Computed values

VRe₂ (Fd3̄m, no. 227)
functional: r2SCAN meta-GGA
magnetic moment per atom: 0.54 μB per atom

TiOsFeAl (F4̄3m, no. 216), +3.6% biaxial strain in the (001) plane
functional: WC
magnetic moment per atom: 0.22 μB per atom

Eu₂MgZnAl₆ (C222, no. 21)
functional: optB86b-vdW+U
magnetic moment per atom: 1.41 μB per atom

UCu2P2O10 (C2/m)
functional: BEEF-vdW
magnetic moment per atom: 0.00 μB per atom

Mn₅Al₂C₃ (R3̄m, no. 166)
functional: r2SCAN meta-GGA
magnetic moment per atom: 1.18 μB per atom

UIr₃B₂ (P6/mmm, no. 191), +0.5% uniaxial strain along [0001]
functional: PBEsol+SOC
magnetic moment per atom: 0.26 μB per atom

Sc₄CoAg₃ (P4/mmm, no. 123), +1.2% uniaxial strain along [001]
functional: r2SCAN meta-GGA
magnetic moment per atom: 0.07 μB per atom

TiNb₂MoO₆ (R3, no. 146), on the lattice of TiV2MoO6
functional: MS-PBEl
magnetic moment per atom: 0.20 μB per atom

gamma′-tetracobalt nitride, +0.75% biaxial strain in the (001) plane
functional: GAM
magnetic moment per atom: 1.38 μB per atom

PdPt4Ni3 (I4/mmm), +0.5% biaxial strain in the (110) plane
functional: DFT (PBEsol)
magnetic moment per atom: 0.45 μB per atom

CeCuHf₂N₄ (Cmcm, no. 63)
functional: HSE06 hybrid DFT
magnetic moment per atom: 0.10 μB per atom

Ti₂Cr₆C₄AsP₃ (Cm, no. 8), on the lattice of Ti2V6C4AsP3
functional: HSE12s
magnetic moment per atom: 0.97 μB per atom

TiMnO₄ (P2₁/c, no. 14), +2% biaxial strain in the (001) plane
functional: r2SCAN meta-GGA
magnetic moment per atom: 0.00 μB per atom

neptunium trifluoride (P6₃/mmc, no. 194)
functional: DFT (PBEsol)
magnetic moment per atom: 1.00 μB per atom

MnFeSn (Pnma, no. 62)
functional: HSE06 hybrid DFT
magnetic moment per atom: 2.27 μB per atom

BaSrCrNbO₆ (F4̄3m, no. 216), spins ferromagnetic
functional: GAM
magnetic moment per atom: 0.30 μB per atom

Mn₅AlSi₄ (P4/mmm, no. 123)
functional: DFT (PBEsol)
remark: doubtful: it relaxed to a cell whose proportions differ from the given one's by over 8%
magnetic moment per atom: 0.34 μB per atom

SiMnSe₄ (C2/m, no. 12), +1% biaxial strain in the (100) plane, other dimensions held
functional: r2SCAN+rVV10
magnetic moment per atom: 0.49 μB per atom

Cs₂CuNiCl₆ (P3̄m1, no. 164)
functional: HSE06 hybrid DFT
magnetic moment per atom: 0.30 μB per atom

Fe₇Ir (P4/mmm, no. 123)
functional: HSE12
magnetic moment per atom: 2.74 μB per atom

MgCr₃VS₈ (R3m, no. 160)
functional: DFT (PBEsol)
magnetic moment per atom: 0.69 μB per atom

layered lithium chromium oxide (R3̄m, no. 166), +1.6% uniaxial strain along [0001], other dimensions held
functional: DFT (PBEsol)
remark: not the ground state
magnetic moment per atom: 0.75 μB per atom

EuAgTeF (P4/nmm)
functional: HSE06 hybrid DFT
magnetic moment per atom: 1.75 μB per atom

CoCu₅ (P2/m, no. 10)
functional: TM
magnetic moment per atom: 0.23 μB per atom